Calculated properties

At the r2SCAN on r2SCAN+rVV10 geometries level, a surface W atom (bonded to 10 W, and to O of the adsorbate; 0.1 Å above the adsorbate-free surface's top heavy atom; one of 2 alike) beside intact adsorbed Mo(CO)6 on bare W(110) surface (surface coverage 0.88 nm⁻²) (remark: at best metastable, as a reacted form is lower) shows a Bader effective charge of tungsten in the ground state of 0.23 e and a Bader charge of W with the core hole (hole charge included) of -0.32 e.
According to r²SCAN, the complex formed by an O atom occupying a Se lattice site and an O atom occupying a Se lattice site (OSe–OSe) in 2H-tungsten diselenide (2H polytype, at the measured lattice, charge 0, atom: W with 2 O at 2.07 Å and 4 Se at 2.53 to 2.54 Å, 2.1 Å from the defect) has a ground-state partial charge on tungsten from Bader analysis of 1.45 e and a W Bader charge variation ΔQ with respect to the perfect lattice of 0.35 e.